Calculated properties

amorphous oxide of Ga and Zn in the atomic ratio 2:1, without defects by r2SCAN ΔSCF (remark: such values missed their lab check; a learned potential made the glass) -> Δ⟨EB(O 1s) − EB(Ga 2p)⟩ relative to crystalline β-Ga2O3, mean of 8 quenched samples -0.09 eV, change in the mean binding-energy difference O 1s minus Ga 2p relative to crystalline β-Ga2O3, lowest of 8 quenched samples -0.16 eV, sample-minus-crystalline β-Ga2O3 shift in the mean O 1s − Ga 2p binding-energy difference, max over 8 quenched samples -0.06 eV, 1 × standard deviation of the change in the average binding-energy difference, O 1s minus Ga 2p, over 8 melt-quenched models 0.04 eV, Δ⟨BE(O 1s) − BE(Zn 2p)⟩ vs crystalline ZnO, mean of 8 quenched samples -0.05 eV, sample-minus-crystalline ZnO shift in the mean O 1s − Zn 2p binding-energy difference, min over 8 quenched samples -0.13 eV